Calculated properties

When the (100) facet of orthorhombic Zn3SSeTe (Imm2, orthorhombic) (10.1 Å thin film) is calculated with r2SCAN+D3(BJ), the calculated band gap is 2.0 eV.

We ran PBEsol on the (001) facet of tetragonal IrCo (I4_1/amd, tetragonal) (5.6 Å thin film) and found that its density of states within about 0.2 eV of the Fermi level is 1.883 states/eV per atom, its spin polarisation near the Fermi level is -14.01 % and its largest spin moment on one atom is 1.302 μB.

When the (100) facet of tetragonal MgZn4Se5 (I-4, tetragonal) (4.5 Å thin film) is calculated with LDA, the ionization potential is 5.9 eV.

When a freestanding sheet of rhombohedral Zr3VTe8 (R-3m, rhombohedral) (1L) is calculated with LDA, the density of states within about 0.2 eV of the Fermi level is 0.512 states/eV per atom, the spin polarisation near the Fermi level is 58.85 % and the largest spin moment on one atom is 1.715 μB.